CsLaMgTe₃ (space group Cmcm, No. 63), substitutional Li on the Mg site (Li_Mg)
functional: r2SCAN, against HSE06's band edges
defect acceptor level above the valence band edge: 0.56 eV
depth of the defect's deepest level from the nearer band edge: 0.56 eV
classical carrier capture barrier ΔE_b: 0.74 eV

HfTi4C4As (space group P-6m2)
functional: r²SCAN
net magnetization: 0.00 μB/atom

BaPtAl (space group P-6m2)
functional: r²SCAN
ΔE_f: -0.80 eV atom⁻¹

AgCu₂HfLiS₂Te₂ (space group Cmm2, No. 35)
functional: r²SCAN
ion-clamped dielectric constant (r²SCAN): 6.54